According to DFT (r2SCAN), ordered InP₀.₆Sb₀.₄ (space group No. 160) has an atomic volume of 29 Å³ per atom.